Computed values

crystal	symmetry	case	method	remark	result
tetragonal Nb5Se4	#87	substitutional Au on the Nb site (12-fold site), 1 in 15	DFT-r2SCAN	-	density of states within about 0.4 eV of the Fermi level 0.503 states/eV per atom
BaSr3Cu2	C2/m	-	DFT-PBEsol	-	density of states within about 0.4 eV of the Fermi level 0.886 states/eV per atom
tetragonal RhGa4Al	#140	substitutional Sn on the Al site, 1 in 4	DFT (LDA)	-	density of states within about 0.4 eV of the Fermi level 0.357 states/eV per atom
tetragonal TiNi12	#139	-	DFT-r2SCAN	-	density of states within about 0.4 eV of the Fermi level 1.285 states/eV per atom; spin polarisation near the Fermi level -62.75 %; largest spin moment on one atom 0.635 μB
rhombohedral Ta2PdC	#166	neutral N in an interstitial position, 28-atom cell	vdW-DF-cx	-	density of states within about 0.4 eV of the Fermi level 0.510 states/eV per atom
trigonal CaYNi2As2	#164	-	DFT-r2SCAN	-	density of states within about 0.4 eV of the Fermi level 0.486 states/eV per atom
MgCo	Fd-3m	-	DFT-HSE06	-	density of states within about 0.4 eV of the Fermi level 0.273 states/eV per atom; spin polarisation near the Fermi level 7.12 %; largest spin moment on one atom 2.106 μB
monoclinic Zr3GeSi	#12	-	DFT (LDA)	-	density of states within about 0.4 eV of the Fermi level 0.719 states/eV per atom
BaNiGe	Pnma	In substituting for Ge, 1 in 8	DFT-r2SCAN	-	density of states within about 0.4 eV of the Fermi level 0.585 states/eV per atom
tetragonal Nb14VSn	#123	-	DFT-HSE06	-	density of states within about 0.4 eV of the Fermi level 0.910 states/eV per atom
monoclinic Ta2CrS5Se	#8	-	rVV10	-	density of states within about 0.4 eV of the Fermi level 0.409 states/eV per atom; spin polarisation near the Fermi level -62.94 %; largest spin moment on one atom 1.754 μB
GeSi7C7Sn	Cm	-	DFT (LDA)	-	density of states within about 0.4 eV of the Fermi level 0.078 states/eV per atom
tetragonal HfPd6In	#123	-	DFT-PBEsol	doubtful: the average over energy may be far from the value at the Fermi level itself, and can even change the other way	density of states within about 0.4 eV of the Fermi level 0.488 states/eV per atom
NbMo3S4Se4	Pmm2	-	MS-PBEl	-	density of states within about 0.4 eV of the Fermi level 0.323 states/eV per atom
orthorhombic V4C2Si	#63	neutral C vacancy, 42-atom cell	DFT-HSE06	-	density of states within about 0.4 eV of the Fermi level 0.420 states/eV per atom
monoclinic TaW3S7Se	#6	neutral Cu in an interstitial position, 24-atom cell	r2SCAN+D3(BJ)	-	density of states within about 0.4 eV of the Fermi level 0.127 states/eV per atom